DFT results

ReMoVSe5Te (Cm) was studied in OFR2 (remark: doubtful), where its electron effective mass m* equals 2.17 m_e.

Within WC, the (110) face of Heusler ScCu₂Ga (4.3 Å film) is found to have a vacuum work function of 3.26 eV.

Within HISS, the (100) face of CoPt₄Ni₄ (I4/mmm, #139) (11.9 Å film) is found to have a total magnetic moment per atom of 0.85 μ_B/atom.

Within HSE06, CaPtCuGa₂ (I4̄m2, #119) is found to have an average DOS within approximately ±0.4 eV of the Fermi level of 0.385 states/eV per atom.

Pd5Ni3 (P4/mmm) was studied in r2SCAN, where its lattice parameter a equals 2.732 Å and its lattice constant c equals 14.41 Å.

The (001) face of Ti₂Nb (I4/mmm, #139) (8.7 Å film) was studied in r2SCAN, where its mean nearest-neighbour (NN) spacing equals 2.796 Å, its slab thickness d between the centres of the outermost atoms equals 7.109 Å and its min. internuclear distance equals 2.788 Å.

Within HSE06, Si substituting for Sb (site 3 of 7) in In2Ga5Sb7 (Cm) (1 in 21) (remark: doubtful) is found to have a substitution energy of 1.10 eV.

Within PBEsol+DMFT, a (110) film of WNi2 (about 11 Å thick ({111} on the underlying cubic axes), with Fe for the outermost Ni) is found to have a theoretical band gap of 0.00 eV.

Within r2SCAN, Mo12CoIr3 (Fm-3) is found to have an average DOS within approximately ±0.4 eV of the Fermi level of 0.952 states/eV per atom, a spin polarization near the Fermi level of -7.75 %, a largest local magnetic moment (spin contribution) of 1.848 Bohr magnetons and an excess enthalpy over a mechanical mixture of Pm3̄n Mo₃Ir and Pm3̄n Mo₃Co of -4.698 meV atom⁻¹.

In₆PSb₅ (C2/m, #12) was studied in r2SCAN, where its volume equals 27.0 Å3/atom.

Y₄InSe₃ (I4/mmm, #139) was studied in LDA, where its average DOS within approximately ±0.2 eV of the Fermi level equals 0.292 states/eV per atom.

A neutral V_Ir center (4-fold site) in Mo₂Ir₃B₅ (Imm2, #44) (50-atom cell) was studied in MS1, where its average DOS within approximately ±0.4 eV of the Fermi level equals 0.343 states/eV per atom.